DFT results

Crystal & Space group & Functional & Result \\
\hline
Pt2Cu2P & Ccc2 & r²SCAN & interband contribution to ε2 at 0.5 eV 48; interband contribution to ε2 at 0.75 eV 34; interband contribution to ε2 at 1 eV 28; interband contribution to ε2 at 1.25 eV 21; interband contribution to ε2 at 1.5 eV 18; interband contribution to ε2 at 2 eV 17 \\
FeNi2Ir & Pmmn & r²SCAN & interband contribution to ε2 at 3 eV 19; interband contribution to ε2 at 5 eV 6.3 \\
Ag2Au3In & Cmmm & r²SCAN & interband contribution to ε2 at 0.5 eV 88; interband contribution to ε2 at 0.75 eV 33; interband contribution to ε2 at 1 eV 19; interband contribution to ε2 at 1.25 eV 10; interband contribution to ε2 at 1.5 eV 7.0; interband contribution to ε2 at 2 eV 8.6 \\
SmNi2P2 & I4/mmm & r²SCAN & interband contribution to ε2 at 3 eV 11; interband contribution to ε2 at 5 eV 7.8 \\
PtIn5 & P21/m & r²SCAN & interband contribution to ε2 at 3 eV 9.7; interband contribution to ε2 at 5 eV 4.0 \\
HfNb2Ga & Cmcm & r²SCAN & interband contribution to ε2 at 0.5 eV 82; interband contribution to ε2 at 0.75 eV 66; interband contribution to ε2 at 1 eV 45; interband contribution to ε2 at 1.25 eV 33; interband contribution to ε2 at 1.5 eV 30; interband contribution to ε2 at 2 eV 23 \\
Ba3ScTa2O9 & P-3m1 & r²SCAN & interband contribution to ε2 at 0.5 eV 0.33; interband contribution to ε2 at 0.75 eV 0.08; interband contribution to ε2 at 1 eV 0.04; interband contribution to ε2 at 1.25 eV 0.21; interband contribution to ε2 at 1.5 eV 0.37; interband contribution to ε2 at 2 eV 0.64 \\
Sc4Ga3Sn & Pmm2 & r²SCAN & interband contribution to ε2 at 3 eV 10; interband contribution to ε2 at 5 eV 13 \\
Pt8Ga2Sb & C2/m & r²SCAN & interband contribution to ε2 at 3 eV 14; interband contribution to ε2 at 5 eV 7.8 \\
IrPd3B2 & Pm & r²SCAN & interband contribution to ε2 at 3 eV 11; interband contribution to ε2 at 5 eV 9.8 \\
TiW3B4 & Pmm2 & r²SCAN & interband contribution to ε2 at 0.5 eV 66; interband contribution to ε2 at 0.75 eV 44; interband contribution to ε2 at 1 eV 42; interband contribution to ε2 at 1.25 eV 31; interband contribution to ε2 at 1.5 eV 28; interband contribution to ε2 at 2 eV 18 \\
cubic perovskite SrPdH3 & - & r²SCAN & interband contribution to ε2 at 0.5 eV 14; interband contribution to ε2 at 0.75 eV 14; interband contribution to ε2 at 1 eV 3.4; interband contribution to ε2 at 1.25 eV 1.3; interband contribution to ε2 at 1.5 eV 0.61; interband contribution to ε2 at 2 eV 0.16 \\
Ti5Ir4In & P4/mmm & r²SCAN & interband contribution to ε2 at 0.5 eV 53; interband contribution to ε2 at 0.75 eV 37; interband contribution to ε2 at 1 eV 26; interband contribution to ε2 at 1.25 eV 20; interband contribution to ε2 at 1.5 eV 26; interband contribution to ε2 at 2 eV 26 \\
Cu4Zn3Ga2 & R-3m & r²SCAN & interband contribution to ε2 at 0.5 eV 61; interband contribution to ε2 at 0.75 eV 39; interband contribution to ε2 at 1 eV 32; interband contribution to ε2 at 1.25 eV 13; interband contribution to ε2 at 1.5 eV 9.7; interband contribution to ε2 at 2 eV 13 \\
LaTc2Al2B & P4/mmm & r²SCAN & interband contribution to ε2 at 0.5 eV 43; interband contribution to ε2 at 0.75 eV 35; interband contribution to ε2 at 1 eV 36; interband contribution to ε2 at 1.25 eV 29; interband contribution to ε2 at 1.5 eV 24; interband contribution to ε2 at 2 eV 13 \\
Ba2ZnGa3 & Cm & r²SCAN & interband contribution to ε2 at 3 eV 19; interband contribution to ε2 at 5 eV 4.4 \\
Hf3Zr3CuSb2 & P-62m & r²SCAN & interband contribution to ε2 at 3 eV 14; interband contribution to ε2 at 5 eV 9.2 \\
SrMgN & Cmcm & r2SCAN+rVV10 & interband contribution to ε2 at 0.5 eV 2.2; interband contribution to ε2 at 0.75 eV 1.2; interband contribution to ε2 at 1 eV 2.9; interband contribution to ε2 at 1.25 eV 9.4; interband contribution to ε2 at 1.5 eV 5.5; interband contribution to ε2 at 2 eV 0.52 \\
HfZrRu2 & P4/mmm & r²SCAN & interband contribution to ε2 at 3 eV 19; interband contribution to ε2 at 5 eV 16 \\
HfPt4Zn2In & P4/mmm & r²SCAN & interband contribution to ε2 at 0.5 eV 30; interband contribution to ε2 at 0.75 eV 27; interband contribution to ε2 at 1 eV 23; interband contribution to ε2 at 1.25 eV 15; interband contribution to ε2 at 1.5 eV 17; interband contribution to ε2 at 2 eV 17 \\
zinc-blende HgSe & F-43m & r2SCAN+rVV10 & interband contribution to ε2 at 3 eV 6.9; interband contribution to ε2 at 5 eV 6.1 \\
ScCu3Al2 & P63/mmc & r²SCAN & interband contribution to ε2 at 0.5 eV 17; interband contribution to ε2 at 0.75 eV 46; interband contribution to ε2 at 1 eV 42; interband contribution to ε2 at 1.25 eV 35; interband contribution to ε2 at 1.5 eV 33; interband contribution to ε2 at 2 eV 21 \\
YNiBN & P4/nmm & r²SCAN & interband contribution to ε2 at 3 eV 7.4; interband contribution to ε2 at 5 eV 5.1 \\
Ce3TiSb5 & P63/mcm & r2SCAN+rVV10 & interband contribution to ε2 at 3 eV 13; interband contribution to ε2 at 5 eV 11 \\